Computed values

When PuNi₅ [No. 191] is calculated with r²SCAN, the PDOS(EF) of plutonium 6d orbitals per eV per atom of Pu is 0.32, the PDOS(EF) of plutonium 5f orbitals per eV per atom of Pu is 1.63 and the PDOS(EF) of nickel 3d orbitals per eV per atom of Ni is 0.59. We ran r²SCAN on V₁₂Zn₃Si [No. 47] and found that its PDOS(EF) of vanadium 3d orbitals per eV per atom of V is 1.24, its PDOS(EF) of zinc 3d orbitals per eV per atom of Zn is 0.040 and its PDOS(EF) of silicon 3p orbitals per eV per atom of Si is 0.17.